Computed values

[SevenNet-l3i5 (machine-learned potential)] NbCaB4 (space group P6/mmm): elastic stiffness coefficient c44 = 126.7 GPa, Poisson's ratio from the Hill-averaged bulk and shear moduli = 0.239, polycrystalline P-wave velocity = 9.032 km/s, S-wave velocity of the polycrystalline material = 5.290 km/s, Debye temperature ΘD from the average sound velocity = 795.4 K
[PET-OMat-S (machine-learned potential)] V2ZrGe2 (space group P4/mbm): elastic stiffness coefficient c44 = 82.28 GPa, max. Γ phonon freq. (computed cell) = 291.9 cm⁻¹, Poisson's ratio from the Hill-averaged bulk and shear moduli = 0.279, polycrystalline P-wave velocity = 5.893 km/s, S-wave velocity of the polycrystalline material = 3.265 km/s, Debye temperature ΘD from the average sound velocity = 429.7 K
[SevenNet-0 (machine-learned potential)] Sc2Pd2Pb (space group P4/mbm): elastic stiffness coefficient c44 = 23.03 GPa, max. Γ phonon freq. (computed cell) = 191.9 cm⁻¹, Poisson's ratio from the Hill-averaged bulk and shear moduli = 0.400, polycrystalline P-wave velocity = 3.839 km/s, S-wave velocity of the polycrystalline material = 1.570 km/s, Debye temperature ΘD from the average sound velocity = 194.6 K
[SevenNet-0 (machine-learned potential)] Pd3RuSc4 (space group P4/mmm): elastic stiffness coefficient c44 = 17.74 GPa, Poisson's ratio from the Hill-averaged bulk and shear moduli = 0.440, polycrystalline P-wave velocity = 4.558 km/s, S-wave velocity of the polycrystalline material = 1.496 km/s, Debye temperature ΘD from the average sound velocity = 194.0 K
[GGA-PBEsol] PdPtZrMg (space group F-43m): elastic stiffness coefficient c44 = 60.01 GPa, Poisson's ratio from the Hill-averaged bulk and shear moduli = 0.381, polycrystalline P-wave velocity = 4.450 km/s, S-wave velocity of the polycrystalline material = 1.952 km/s, Debye temperature ΘD from the average sound velocity = 255.4 K
[PET-OMAD-S (machine-learned potential)] GaAl3Ag4Mg4Ba4 (space group R3m): elastic stiffness coefficient c44 = 7.00 GPa, max. Γ phonon freq. (computed cell) = 313.7 cm⁻¹, formation energy referenced to the R3m phases of BaMgAgGa and BaMgAgAl = 0.157 meV per atom, Poisson's ratio from the Hill-averaged bulk and shear moduli = 0.305, polycrystalline P-wave velocity = 3.407 km/s, S-wave velocity of the polycrystalline material = 1.804 km/s
[MACE-MPA-0 (machine-learned potential)] ZnHfMg (space group P4/nmm) (remark: doubtful: it relaxed to a cell whose proportions differ from the given one's by over 8%): elastic stiffness coefficient c44 = 51.87 GPa, Poisson's ratio from the Hill-averaged bulk and shear moduli = 0.279, polycrystalline P-wave velocity = 3.906 km/s, S-wave velocity of the polycrystalline material = 2.164 km/s, Debye temperature ΘD from the average sound velocity = 266.8 K
[PET-OMat-S (machine-learned potential)] Fe4TaHf5 (space group P4/mmm): elastic stiffness coefficient c44 = 65.99 GPa, Poisson's ratio from the Hill-averaged bulk and shear moduli = 0.308, polycrystalline P-wave velocity = 4.415 km/s, S-wave velocity of the polycrystalline material = 2.327 km/s, Debye temperature ΘD from the average sound velocity = 305.2 K